Calculated properties

| Compound | Case | Method | Remark | Result |
|---|---|---|---|---|
| gas-phase reaction Hf(CH3O)(MeCp)2(CH3) + cyclo[NHSiH2NHSiH2] → Hf(cyclo[NSiH2NHSiH2])(CH3O)(MeCp)(CH3) + MeCpH | second reactant: a molecular model of a silazane ring of two Si; surface modeled: silicon nitride; MeCpH: 1-methylcyclopentadiene | ωB97X-D3(BJ) | a structure keeps a stray imaginary mode | entropy of activation at 298 K with respect to the free reactants (singlet channel, 1 bar standard state) -180.5 J/(mol K); change in zero-point energy on going from the free reactants to the singlet transition state -9.5 kJ mol⁻¹ |
| reaction RuO(PhEt)* → RuO* + PhEt* on Ru(10-11) | PhEt: ethylbenzene | optB88-vdW//rev-vdW-DF2 | the same calculation in rev-vdW-DF2 missed its lab check | energy barrier for the surface reaction from the adsorbed initial state 0.14 eV |